Computed values

Calculations on the reaction Si-C + CH3OH → Si-OCH3 + H-C of one molecule with one Si-C bond in organosilicate glass (SiCOH) with CH2 as a quarter of its bridges (modelled as Si32C16O48H32) (mean over 3 typical bonds) with rev-vdW-DF2 on r2SCAN+rVV10 geometries (remark: the same calculation in r2SCAN+rVV10 missed its lab check on reaction energies; the glass is a bond-switching model) yield a reaction energy relative to the gas-phase molecule and the pristine glass (negative = exothermic) of -0.17 eV.
Calculations on a Mg atom occupying an Al lattice site adjacent to a N atom occupying an O lattice site in alpha-Al2O3 in R-3c (charge 0, spin 1, about C1 symmetry, nucleus: Mg with 5 O at 1.90 to 2.13 Å and 1 N at 2.30 Å, part of the defect, 2.3 Å from the atom with the most spin) with HSE06 yield a ²⁵Mg quadrupolar coupling constant CQ of 8.00 MHz, an electric field gradient asymmetry parameter of 0.22, an atomic spin population (Voronoi partitioning) of 0.017 electrons, a s-projected spin magnetization within the atom's PAW sphere of -0.001 electrons, a p-orbital spin population in the atom's PAW sphere of 0.002 electrons and a d-orbital spin population in the atom's PAW sphere of 0.003 electrons.
Calculations on an ordered monolayer of the phosphonic acid C11H26NO3P (R-PO(OH)2 → RPO3H* + ½ H2, R = 11-aminoundecyl) on bare Co(0001) surface (surface density 3.81 molecules per nm², 1 in each cell) with BEEF-vdW on rev-vdW-DF2 geometries (remark: not checked against measurements; uncertain by about 0.2 μB) yield a ΔM_spin of the FM slab upon adsorption of 0.1 μB per molecule.
Calculations on a Zn atom (bonded to 4 O at 1.92 to 2.06 Å) in amorphous multicomponent oxide with In, Ga and Zn cations in a mole ratio of 1:3:6 (quenched, defect-free, sample ID 8) with HSE06 on r2SCAN geometries (remark: such values missed their lab check; a learned potential made the glass) yield a QCC C_Q for Zn-67 of -20.6 MHz.
With r2SCAN on HSE06 geometries, we obtain for Ga on Zn's site next to Li on Zn's site in InGaZnO4 in P2/m (Ga and Zn ordered in rows, charge +1, spin 1/2, about C1 symmetry, nucleus: Ga with 4 O at 1.83 to 1.88 Å, 2.65 Å from the atom with the most spin) (remark: the isotropic part lacks core polarization; in a test radical the isotropic part was over 25% off the all-electron value) a Fermi contact term for ⁶⁹Ga of -36.8 MHz and a Ga-69 dipolar hyperfine constant A_dip (A∥ = A_iso + 2A_dip) of -0.54 MHz.
With rev-vdW-DF2, we obtain for subsurface interstitial C under the TiN(100) surface (1.4 C atoms/nm², most stable site up to 2.15 Å deep) (remark: this method missed its lab check on pure metals; a host atom moved far off its site; reference state: run without spin, though it may be magnetic) an energy difference ΔE with respect to C at the surface adsorption site of -0.64 eV.
Calculations on the (0001) hexagonal Si2 V1 surface in P6222 (C40 structure, V atom 0.08 Å beneath the top atom of a 19.0 Å slab, relaxed with 1×1 periodicity, cut through a 2.11 Å interplanar gap, V and Si exposed on each face) with r2SCAN (remark: r2SCAN probably overstates the clean faces' magnetism) yield a vertical shift from the bulk lattice site (positive towards the vacuum) of -0.03 angstrom, a lateral atomic relaxation from the bulk-truncated position of 0.00 angstrom, a q_Bader of 0.85 e, a shortest V-Si interatomic distance of 2.457 angstrom and a local magnetic moment of 1.21 μB.
Calculations on the reaction Ge-Se + HBr → Ge-Br + H-Se of one molecule with one Ge-Se bond in glassy GeSe2 (for one 2.39 Å Ge–Se bond chosen for its low-energy transition state, attacked Ge coordinated by 4 Se, leaving Se by 2 Ge, Ge–Se–Ge angle 103°) with r2SCAN+rVV10 (remark: this method missed its lab check on reaction energies; a learned potential made the glass; counted from a lower form of the glass) yield a reaction energy relative to the gas-phase molecule and the pristine glass (negative = exothermic) of -0.05 eV.